DFT results

| Formula | Space group | Method | Remark | Result |
|---|---|---|---|---|
| Ag4SF2 | I4/mmm | SevenNet-l3i5+D3(BJ) (machine-learned potential) | - | c11 93.61 GPa; c12 28.17 GPa; c13 18.63 GPa; c33 82.35 GPa; c44 -5.64 GPa |
| HfMo2O8 | P-3m1 | PET-OMAD-S+D3(BJ) (machine-learned potential) | doubtful: the cell is unstable against strain in DFT | c11 -4.69 GPa; c12 183.7 GPa; c13 25.87 GPa; c33 26.11 GPa; c44 -162.6 GPa |
| CaV₂O₄ | Fd3̄m | DFT (PBEsol) | doubtful: the cell is unstable against strain in DFT | c11 160.4 GPa; c12 172.8 GPa; c44 38.38 GPa |
| Sc₃Al₃WO₁₂ | R3 | CHGNet 0.3.0+D3(BJ) (machine-learned potential) | - | c11 193.2 GPa; c12 141.2 GPa; c13 139.6 GPa; c33 305.4 GPa; c44 54.69 GPa |